First-principles data

gas-phase dissociative electron attachment e⁻ + nacnac → CH3NC(CH3)CHC(CH3)N + CH3⁻, parent molecule: the neutral radical of the N,N'-dimethyl-2,4-pentanediiminato ligand by CCSD(T)//ωB97X-D3(BJ) (remark: not checked against measurements) -> thermochemical threshold at 0 K 2.95 eV
gas-phase dissociative ionization e⁻ + TiCp(NMe2)3 → TiCp(NMe2)2 + NMe2⁺ (rearranged) + 2 e⁻ by PBE0-D3(BJ)//ωB97X-D3(BJ) (remark: not checked against measurements) -> thermochemical threshold at 0 K 8.51 eV
gas-phase dissociative ionization e⁻ + Hf(NMe2)3(OAc) → Hf(NMe2)2(OAc) + NMe2⁺ (rearranged) + 2 e⁻ by B2GP-PLYP-D3(BJ)//ωB97X-D3(BJ) (remark: not checked against measurements) -> thermochemical threshold at 0 K 10.00 eV
gas-phase dissociative ionization e⁻ + PdCp2 → PdCp⁺ + Cp + 2 e⁻ by B2GP-PLYP-D3(BJ)//ωB97X-D3(BJ) (remark: not checked against measurements; a ground state's spin is unsure) -> thermochemical threshold at 0 K 9.43 eV
gas-phase dissociative ionization e⁻ + SeMe(OSiMe3) → SeMe + OSiMe3⁺ (rearranged) + 2 e⁻ by r2SCAN-D4//ωB97X-D3(BJ) (remark: not checked against measurements) -> thermochemical threshold at 0 K 8.76 eV
gas-phase dissociative ionization e⁻ + WO2(NEt2)2 → WO(NEt2)2⁺ + O + 2 e⁻ by r2SCAN-D4//ωB97X-D3(BJ) (remark: not checked against measurements) -> thermochemical threshold at 0 K 13.35 eV
gas-phase ion-pair formation e⁻ + Se(NH2)(NEt2) → Se(NH2)⁻ + NEt2⁺ (rearranged) + e⁻ by r2SCAN-D4//ωB97X-D3(BJ) (remark: not checked against measurements) -> thermochemical threshold at 0 K 5.67 eV
gas-phase dissociative ionization e⁻ + GaCp3 → GaCp2 + Cp⁺ + 2 e⁻ by r2SCAN-D4//ωB97X-D3(BJ) (remark: not checked against measurements) -> thermochemical threshold at 0 K 10.59 eV
gas-phase dissociative ionization e⁻ + Co(EtCp)(OH) → Co(EtCp) + OH⁺ + 2 e⁻ by ωB97M-V//ωB97X-D3(BJ) (remark: not checked against measurements) -> thermochemical threshold at 0 K 17.21 eV
gas-phase dissociative electron attachment e⁻ + CoCp(chd) → CoCp⁻ + chd, chd: 1,3-cyclohexadiene by ωB97M-V//ωB97X-D3(BJ) (remark: not checked against measurements; a structure keeps a stray imaginary mode) -> thermochemical threshold at 0 K 1.55 eV
gas-phase dissociative electron attachment e⁻ + MoO2H(iPr-amd) → MoO2(iPr-amd)⁻ + H, iPr-amd: N,N'-diisopropylacetamidinato by r2SCAN-D4//ωB97X-D3(BJ) (remark: not checked against measurements) -> thermochemical threshold at 0 K 1.48 eV
the gas-phase dissociative ionization e⁻ + Sn(OMe)4 → Sn(OMe)3⁺ + OCH3 + 2 e⁻ by CCSD(T)//ωB97X-D3(BJ) (remark: not checked against measurements) -> thermochemical threshold at 0 K 10.79 eV